Br6NiRa (R-3m, #166) was studied in HSE06, where its G_VRH equals 5.39 GPa, its E_VRH equals 14.16 GPa, its elastic modulus C11 equals 12.73 GPa, its elastic modulus C12 equals 7.11 GPa, its elastic modulus C13 equals 10.82 GPa and its elastic modulus C33 equals 55.66 GPa.
C2CuNa (P4/mmm, #123) was studied in MACE-MPA-0 (machine-learned potential), where its G_VRH equals 22.21 GPa, its E_VRH equals 56.55 GPa, its elastic modulus C11 equals 42.27 GPa, its elastic modulus C12 equals 7.38 GPa, its elastic modulus C13 equals 8.33 GPa and its elastic modulus C33 equals 398.5 GPa.
Within MACE-MPA-0 (machine-learned potential), FePt4 (I4/m, #87) is found to have a G_VRH of 85.15 GPa, an E_VRH of 228.6 GPa, an elastic modulus C11 of 337.0 GPa, an elastic modulus C12 of 180.2 GPa, an elastic modulus C13 of 206.7 GPa and an elastic modulus C33 of 313.8 GPa.
Hf2NbS12V5 (P1, #1) was studied in PBEsol, where its G_VRH equals 40.03 GPa, its E_VRH equals 98.56 GPa, its Γ-point frequency of the computational cell's topmost phonon branch equals 435.9 1/cm, its formation energy referenced to the R-3 phases of HfNb3S6 and HfV3S6 equals 4.281 meV atom⁻¹, its Poisson's ratio (Hill) equals 0.231 and its aggregate compressional wave velocity V_P equals 4.862 km/s.